{"formula": "Ti5Mo5Ge3Si3", "sg": "Cm", "case": "neutral Mo-on-Ti antisite (next to 3 Ge, 1 Mo and 2 Si), 32-atom cell, from the pure elements", "xc": "SevenNet-l3i5 (machine-learned potential)", "energy of formation [eV]": 1.07}
{"formula": "Ba2PdAu3Ga4", "sg": "P-4m2", "case": "neutral vacant barium site (VBa), 30-atom cell, from the pure elements", "xc": "DFT-HSE06", "remark": "doubtful: it includes the strain energy of another functional's geometry", "energy of formation [eV]": 3.22}
{"formula": "Cs2N3Br", "sg": "P4/mbm", "case": "neutral Br vacancy, 24-atom cell, from the pure elements", "xc": "DFT-PBEsol", "energy of formation [eV]": 4.16}
{"formula": "YPd3Se4", "sg": "Pm-3n", "case": "neutral hydrogen interstitial defect (H_i), 32-atom cell, from the pure elements", "xc": "GAM", "energy of formation [eV]": 1.88}
{"formula": "In8N5As3", "sg": "P3m1", "case": "neutral vacant nitrogen site (VN) (site 1 of 5), 48-atom cell, from the pure elements", "xc": "DFT-PBEsol", "energy of formation [eV]": 0.00}
{"formula": "KBPO4F", "sg": "Cc", "case": "neutral P vacancy, 48-atom cell, from the pure elements", "xc": "PBEsol+D3(BJ)", "remark": "doubtful: it includes the strain energy of another functional's geometry", "energy of formation [eV]": 11.16}
{"formula": "ScIr2In", "sg": "Fm-3m", "case": "neutral vacant indium site (VIn), 32-atom cell, from the pure elements", "xc": "DFT-HSE06", "remark": "doubtful: it includes the strain energy of another functional's geometry", "energy of formation [eV]": 3.94}
{"formula": "ordered Hf0.8Zr0.2SeTe", "sg": "P3m1", "case": "neutral vacant selenium site (VSe) (site 3 of 5), 45-atom cell, from the pure elements", "xc": "HSE06+D3(BJ)", "remark": "doubtful: it includes the strain energy of another functional's geometry", "energy of formation [eV]": 4.05}
{"formula": "Cd2ZnSSe2", "sg": "Pm", "case": "neutral vacant cadmium site (VCd) (site 1 of 4), 48-atom cell, from the pure elements", "xc": "PET-OMat-S+D3(BJ) (machine-learned potential)", "energy of formation [eV]": 2.57}
{"formula": "YScCu", "sg": "P4/nmm", "case": "neutral vacant copper site (VCu), 24-atom cell, from the pure elements", "xc": "PET-MAD-S 1.6 (machine-learned potential)", "energy of formation [eV]": 1.14}
{"formula": "Cu2HgSnS2Se2", "sg": "C2", "case": "neutral tin antisite on the mercury site (SnHg), 32-atom cell, from the pure elements", "xc": "DFT-r2SCAN", "energy of formation [eV]": 0.55}
{"formula": "YGeBi", "sg": "Cmcm", "case": "neutral vacant yttrium site (VY), 30-atom cell, from the pure elements", "xc": "DFT (LDA)", "remark": "doubtful: it includes the strain energy of another functional's geometry", "energy of formation [eV]": 3.62}
{"formula": "RuCu2Al3", "sg": "P4/mmm", "case": "neutral Al vacancy (8-fold site), 24-atom cell, from the pure elements", "xc": "DFT-r2SCAN", "energy of formation [eV]": 1.52}
{"formula": "Al3PO7", "sg": "R3m", "case": "neutral O vacancy (3-fold site), 33-atom cell, from the pure elements", "xc": "DFT (LDA)", "energy of formation [eV]": 7.57}
{"formula": "HfAuAl", "sg": "P31m", "case": "neutral helium interstitial defect (He_i), 27-atom cell, from the pure elements", "xc": "DFT-PBEsol", "energy of formation [eV]": 2.55}
{"formula": "Sn3GeSi2", "sg": "Cm", "case": "neutral tin antisite on the germanium site (SnGe) (next to 1 Si and 3 Sn), 36-atom cell, from the pure elements", "xc": "DFT-r2SCAN", "energy of formation [eV]": 0.20}